Simulation summary

At the RPBE//rev-vdW-DF2 level, the reaction CCHCHCHCHC* → CHCHCHC* + CHC* on Ru/Si-terminated CsCl-type RuSi(110) (remark: not checked against measurements) shows a surface reaction energy ΔE, each adsorbate in its own cell of 0.97 eV.

According to transition-state theory on HSE06-D3(BJ)//r²SCAN+rVV10, the etch step (*O)2SnF2 + HF(g) → (*O)SnF3···*OH (HF adding across the Sn-O back bond; once the site has reacted with 1 HF; Sn in place of the reacting Si atom; the site also has a dative bond to *OH) on SiO2(101) surface in the α-cristobalite phase with a silanol number of 4.9 OH/nm² (single silanols) (simulation box with 1.63 nm² in-plane area) (remark: r2SCAN+rVV10 missed its lab check on barriers) has a log10 reaction rate (s⁻¹ per free site, from gas, 1 Torr, 250 °C) of 4.6, a log10 reaction rate (s⁻¹ per free site, from gas, 1 Torr, 600 °C) of 3.7, a log₁₀ of the surface reaction rate constant k (s⁻¹) from the adsorbed state at 25 °C of 8.7, a log₁₀ of the surface reaction rate constant k (s⁻¹) from the adsorbed state at 250 °C of 10.4 and a log₁₀ of the surface reaction rate constant k (s⁻¹) from the adsorbed state at 600 °C of 11.3.

At the scalar-relativistic MP2 level, the isolated neutral Cu–Os diatomic system (lowest state found, classical two-body scattering using the repulsive portion of V(R), COM collision energy) (remark: not checked against measurements; less sure, as one determinant describes the pair poorly) shows a transport cross-section σ_tr at E = 100 eV of 4.22 Å².

According to rev-vdW-DF2//r²SCAN+rVV10, RuO4 adsorbed on clean (110) facet of Mo (1.12 nm² of surface per supercell) (remark: this method missed its lab check on desorption) has an adsorption energy for molecular (undissociated) adsorption, negative if favourable of -8.10 eV.

At the DFT-r2SCAN level, an O atom (bonded to 1 In and 2 Ga at 1.85 to 2.15 Å) in a-InGaZnO (In:Ga:Zn = 2:3:1) (melt-quench model no. 1, without defects) (remark: such values missed their lab check; a learned potential made the glass) shows a C_Q (e²qQ/h) of ¹⁷O of 4.93 MHz and a quadrupolar asymmetry parameter η_Q of 0.21.

At the DFT (LDA) level, wurtzite-type GaN with magnesium substituted on 25% and zirconium on 25% of the cation sites (fully relaxed, one Ga24Mg12Zr12N48 SQS, uniform switching through the layered hexagonal (P6_3/mmc) structure) (remark: the same calculation in r2SCAN+rVV10 missed its lab check; real films switch at far lower fields) shows an intrinsic coercive field from the maximum slope of the switching path, forward of 10.7 MV/cm and a backward intrinsic coercive field (maximum-slope estimate from the switching path) of 11.7 MV/cm.

According to HSE06+D3(BJ)//r²SCAN+rVV10, a cluster of 6 Ta atoms on the bare monoclinic HfO2(-111) surface (minimum-energy configuration found, non-reacted with the surface) (remark: the same calculation in r2SCAN+rVV10 missed its lab check; rests on an intact structure that is metastable against reacting with the surface) has a per-atom dissociation energy of the supported cluster into isolated adatoms of 2.56 eV and a binding energy relative to separate adsorbed clusters of 4 and 2 atoms (positive if bound) of 3.87 eV.

At the LAK on r²SCAN geometries level, a Zn atom (neighbours O at 1.90, 1.92, 1.94 and 2.02 Å; nearest metal Zn at 3.04 Å; 2.38 Å from the defect) at an O vacancy (charge +1; the missing O was bonded to 1 Ga and 3 Zn; nearest metals Zn at 1.8 Å, Ga at 1.8 Å, Zn at 2.4 Å, Zn at 2.7 Å and Zn at 3.3 Å) in a-InGaZnO (In:Ga:Zn = 1:3:6) (remark: not checked against measurements; a learned potential made the glass; the isotropic part lacks core polarization; this form is never the stable one in HSE06) shows a contact hyperfine coupling to the Zn-67 nucleus of -8.5 MHz, a principal ⁶⁷Zn HFCC (smallest in magnitude) of -6.9 MHz, an intermediate-magnitude principal component of the zinc-67 hyperfine interaction of -8.4 MHz and a ⁶⁷Zn hyperfine principal value (largest in magnitude) of -10.3 MHz.

At the DFT-r2SCAN level, an In atom (with a share of the trapped electrons; neighbours O at 2.10, 2.24 and 2.25 Å; nearest metal Zn at 3.02 Å; 3.65 Å from the defect) at interstitial H (charge -1; as a hydroxyl; nearest metals Zn at 2.2 Å, Zn at 2.3 Å, In at 2.5 Å, In at 2.6 Å and In at 2.7 Å) in a-InGaZnO4 model prepared by cooling at 270 K/ps (remark: a learned potential made the glass; metals trap two of the electrons, and in HSE06 such forms are almost never as stable as charge +1; includes a lasting rearrangement of the glass) shows a s-electron gain inside the atomic sphere vs. the same atom with no defect of 0.23.

At the transition-state theory with Eckart tunneling on ωB97M-V//ωB97X-D3(BJ) level, the gas-phase reaction SiCl3(CH2CH2CH3) + HOSiH2OSiH2OH → SiCl2(CH2CH2CH3)(OSiH2OSiH2OH) + HCl (path: proton relay through the neighboring OH; second reactant: a molecular model of a pair of neighbouring silanols; surface modeled: silica) (remark: not checked against measurements; the direct proton transfer may be lower; part of the path wasn't followed, so the barrier may be higher) shows a log10 of the high-pressure-limit rate constant (cm³ molecule⁻¹ s⁻¹) at 100 °C of -26.2, a log10 of the high-pressure-limit rate constant (cm³ molecule⁻¹ s⁻¹) at 200 °C of -24.4, a log10 of the high-pressure-limit rate constant (cm³ molecule⁻¹ s⁻¹) at 300 °C of -23.1 and a log10 of the high-pressure-limit rate constant (cm³ molecule⁻¹ s⁻¹) at 400 °C of -22.3.

According to r²SCAN+rVV10, a wurtzite AlN(0001) capacitor with Ti(0001) electrodes under short-circuit boundary conditions (8 cation planes thick, hcp Ti strained to fit the film, single domain) (remark: not checked against measurements) has a lower principal value of the electrode's lattice-mismatch strain when fitted to the film (positive if stretched) of 5.9 % and a highest eigenvalue of the in-plane strain tensor of the electrode matched to the film (tension positive) of 5.9 %.

According to r²SCAN+rVV10, SiH2(NMe2)2 adsorbed on bare Co(0001) (associative (non-dissociative) adsorption at 1.19 nm⁻²) (remark: at best metastable, as a reacted form is lower in r2SCAN+rVV10) has a shortest Si(adsorbate)-Co(surface) bond length of 2.24 Å, a shortest N(adsorbate)-Co(surface) bond length of 2.17 Å, a shortest H(adsorbate)-Co(surface) bond length of 1.58 Å, a largest Δr(Si–H) upon adsorption of 0.250 Å, a largest Δr(Si–N) upon adsorption of 0.095 Å and a largest Δr(C–N) upon adsorption of 0.025 Å.

At the scalar-relativistic PBE0 level, the isolated neutral H–Si diatomic system (lowest electronic state found, relative to the separated-atom limit) (remark: not checked against measurements) shows a pair potential V(r) at r = 1.2 Å of -1.739 eV.

At the DFT-r2SCAN level, an O atom (bonded to 3 In; 3.51 Å from the defect) at an O vacancy (charge +2; the missing O was bonded to 4 In; nearest metals In at 2.3 Å, In at 2.5 Å, In at 2.6 Å, In at 2.7 Å and Zn at 3.2 Å) in amorphous InZnO_x (In/Zn = 5/1) (remark: such values missed their lab check; a learned potential made the glass) shows a C_Q (e²qQ/h) of ¹⁷O of 6.09 MHz and a quadrupolar asymmetry parameter η_Q of 0.49.

At the r²SCAN+rVV10 level, the reaction SiH2Cl2(g) → SiH2Cl* + Cl* (dissociative adsorption; SiH2Cl goes to the C atom and Cl to the Si atom) at an atom of a step's edge and a top atom bonded to it (bare C and bare Si) on 4H-SiC(0001) with single-bilayer steps and hydrogen passivation everywhere but the reaction site (slab model with a 2.62 nm² lateral cell) shows a zero-point energy correction to the adsorption energy before reaction of 0.01 eV and a zero-point energy correction to the reaction energy from the separated reactants to the product of 0.08 eV.

According to DFT-r2SCAN, substitutional Mg on the Al site at the (10-10) IDB* in aluminum nitride (AlN) [P63mc] (q = -1) (remark: not checked against measurements) has a segregation energy at the site closest to the fault plane (negative = bound) of -0.076 eV.

At the optB86b-vdW level, untwisted double-layer WSe2 with staggered AbA BcB stacking order (with -4% biaxial strain applied, stacking notation starts at the bottom, capitals mark anions) (remark: not checked against measurements) shows an E_VBM − E_vac (top side) of -5.131 eV and an E_C − E_vac,top of -3.941 eV.

According to rev-vdW-DF2, N(CH3)3(ads) on W(110) has a change in zero-point energy upon adsorption of 0.05 eV, a net adsorbate charge (Bader partitioning of the electron density) of -0.01 e, an adsorbate-induced work function change, one adsorbate per 1.14 nm² of -1.02 eV and a highest harmonic vibrational frequency of the adsorbate of 3011 cm^-1.

According to scalar-relativistic r²SCAN, the isolated neutral K–Zr diatomic system (lowest state identified, negative values mean the zirconium end is negative) has a dipole moment at a separation of 1.2 Å of 0.14 D, a dipole moment at a separation of 1.3 Å of 0.20 D, a dipole moment at a separation of 1.4 Å of -0.24 D, a dipole moment at a separation of 1.5 Å of -0.74 D, a dipole moment at a separation of 1.6 Å of -1.23 D and a dipole moment at a separation of 1.8 Å of -2.16 D.

According to B2GP-PLYP-D3(BJ)//ωB97X-D3(BJ), the gas-phase reaction e + MoSCl3 → MoCl3 + S⁺ + 2e (remark: not checked against measurements) has a 0 K thermochemical limit for the reaction of 14.68 eV.

According to rev-vdW-DF2 on r²SCAN+rVV10 geometries, the reaction P-O + HCl → P-Cl + H-O of one molecule with one P-O bond in phosphosilicate glass (PSG) with P:Si = 1:8 (Si32P4O74 model) (one typical site, d(P–O) = 1.56 Å, ∠P–O–Si = 144°, attacked P coordination 4 O, leaving O coordination 1 P + 1 Si) (remark: barely checked against measurements; the glass is a bond-switching model; other bonds change too; probably about 0.2 eV too low, to judge by coupled cluster on molecules; the highest of 2 saddles; a higher saddle may lie on the way) has a TS energy (relative to the isolated molecule and bare glass) of 2.10 eV and an E_act with respect to the molecule's most favorable state next to the bond of 2.53 eV.

At the DFT-HSE06 level, Mn on the Si site (Mn_Si) in zincblende GeSi (remark: this method missed its lab check) shows a highest thermodynamically stable charge state of 0.00 e.

At the rev-vdW-DF2 level, Al-substituted C54-TiSi2(111) (Si-terminated, one Si → Al, site depth 3.1 Å) (axis convention a < b < c) (remark: this method missed its lab check on pure metals; the clean surface is partly reconstructed) shows a substitution energy of Al for Si relative to bulk Al and bulk Si of 0.22 eV and an E_seg (vs. equivalent site 4.4 Å deep, negative when this site is preferred) of -0.09 eV.

At the r²SCAN+rVV10 level, tetrakis(dimethylamido)titanium adsorbed on a full inhibitor layer of acetic acid (bound by AcOH → C2H3O2* + ½ H2; 7.6 per nm²), less one molecule per cell, on bare Ru(0001) (1.57 nm² cell) shows a minimum distance between hydrogen atoms of the molecule and hydrogen atoms of the inhibitors of 2.19 Å, a height of the precursor Ti atom above the topmost heavy atom of the undisturbed layer of 4.0 Å and a Bader net charge of the adsorbate of 0.01 e.

At the DFT-r2SCAN level, W at the coincidence interface of Mo(001) with TiN(001) (substituting for Mo 2.9 Å from the interface plane, one solute atom per 0.79 nm², matched at 8:9 surface cells, rotated by 45°, TiN strained by -0.7% and -0.7%) (remark: not checked against measurements; an idealized interface, with no sites tried inside the TiN) shows a ΔE_seg (bulk Mo substitutional reference, negative = exothermic segregation) of 0.16 eV.

At the DFT-r2SCAN level, the ISF lying in the (111) plane of silicon (Si) [Fd-3m] (ε_∥ = −2% (biaxial, in-plane, tension positive)) (remark: not checked against measurements) shows a planar fault energy of 29.0 mJ/m².

According to PBEsol on r²SCAN geometries, substitutional Mn solute on the Zn site at a coherent (111) twin boundary in zinc telluride (ZnTe) [F-43m] (twinned by rotation, not reflection, net charge 0) (remark: not checked against measurements) has a segregation energy at the site closest to the fault plane (negative = bound) of -0.011 eV.

According to r²SCAN+rVV10//rev-vdW-DF2, the reaction Si(CH3)2(N(C(CH3)(NCH3))(CH3))* → Si(CH3)(N(C(CH3)(NCH3))(CH3))* + CH3* on Ni(111) (remark: the same calculation in rev-vdW-DF2 missed its lab check) has an activation energy (E_a) relative to the adsorbed reactant state of 0.68 eV.

According to rev-vdW-DF2, substitutional Mo at the Al site 4.3 Å below the Al/Rh-terminated RhAl(110) surface (remark: this method missed its lab check on pure metals) has a substitution energy of Mo for Al relative to bulk Mo and bulk Al of 3.45 eV.

At the PBE0-D3(BJ)/SMD//B3LYP-D4 level, the aqueous cleavage of the Si-Cl bond of SiCl2(OH)-Cl by water (3 further explicit waters, in pure water, associative path) (remark: this method missed its lab check) shows a free energy of the pre-reaction complex with respect to the isolated reactants at 25 °C of 3.0 kJ/mol, a ΔG of TS1 for Si-O bond formation at 25 °C with respect to the separate reactants of 39.1 kJ/mol, a free energy of intermediate 1 (adduct) at 25 °C with respect to the separated reactants of 18.2 kJ/mol, a free energy of intermediate 2 (an adduct) with respect to the isolated reactants at 25 °C of 4.1 kJ/mol, a ΔG(separated reactants → Si-Cl cleavage TS3) at 25 °C of 5.7 kJ/mol and a G(product complex) − G(separated reactants) at 25 °C of -41.2 kJ/mol.

According to binary-encounter-Bethe (BEB) theory on Hartree-Fock orbitals with an ωB97M-V threshold, gaseous Mo(MeCp) (name: (methylcyclopentadienyl)molybdenum) (remark: not checked against measurements; Hartree-Fock's electronic state may differ from DFT's) has a peak electron-impact total ionization cross section (TICS) of 19.1 Å² and an incident electron energy at maximum ionization cross section of 69 eV.

According to HSE06 on r²SCAN geometries, an O atom (neighbours Ga at 1.98 Å (which has 5 O), Zn at 1.99 Å (4 O), Zn at 2.03 Å (5 O), Zn at 2.04 Å (5 O); 2.45 Å from the defect) at interstitial H (charge 0; as H on metal; nearest metals Zn at 1.7 Å, Zn at 1.8 Å, Zn at 3.0 Å, Zn at 3.1 Å and Zn at 3.3 Å) in amorphous GaZnO_x (Ga/Zn = 1/5) (remark: a learned potential made the glass; this form is never the stable one in HSE06) has an isotropic component of the ¹⁷O hyperfine tensor of -27.1 MHz, a principal value of A(¹⁷O) with the smallest magnitude of -6.6 MHz, a ¹⁷O hyperfine tensor eigenvalue of second-largest magnitude of -6.8 MHz and a largest-magnitude principal component of the oxygen-17 hyperfine interaction of -68.0 MHz.